Calculated properties

r²SCAN predicts that a Zn atom (bonded to 4 O; 2.46 Å from the defect) at interstitial H (charge -1; as a hydroxyl; nearest metals Ga at 2.4 Å, Zn at 2.5 Å, In at 2.5 Å, Zn at 3.0 Å and In at 3.0 Å) in low-density amorphous structure of InGaZnO₄ at 4.75 grams per cubic centimetre (remark: such values missed their lab check; a learned potential made the glass; it may ionize in a larger cell; metals trap two of the electrons, and in HSE06 such forms are almost never as stable as charge +1) has a nuclear quadrupole coupling constant C_Q of ⁶⁷Zn of 20.9 MHz and an electric-field-gradient (EFG) asymmetry η of 0.60.